DFT-r2SCAN predicts that Ga at the Σ19 (116)[1-10] symmetric tilt grain boundary in bcc Mo (substituting on the most compressed Mo site, one solute atom per 0.61 nm²) (remark: this method missed its lab check) has a segregation energy from a substitutional site in bulk Mo (negative if bound) of -1.06 eV.

transition-state theory on r2SCAN+rVV10 predicts that the reaction O-Ru(C5H5)* + O3 → O-Ru(C5H5O3)* (oxidant's insertion; following O-H* + RuCp2 → O-Ru(C5H5)* + CpH; the grafted Ru is bonded to one O and one OH of the surface) on α-cristobalite SiO<sub>2</sub>(101) with single silanols (one OH per surface Si) at 4.9 per nm² (surface supercell of 1.63 nm²) (remark: not checked against measurements; a barrierless path may exist; a spin crossing wasn't calculated; its electronic state is in doubt; one determinant describes ozone poorly; the surface has already gained unpaired spins) has a log10 of the rate constant of crossing the barrier in s⁻¹ (from the adsorbed state, 100 °C) of 2.8, a log10 of the rate constant of crossing the barrier in s⁻¹ (from the adsorbed state, 200 °C) of 5.0, a log10 of the rate constant of crossing the barrier in s⁻¹ (from the adsorbed state, 300 °C) of 6.5 and a log10 of the rate constant of crossing the barrier in s⁻¹ (from the adsorbed state, 400 °C) of 7.5.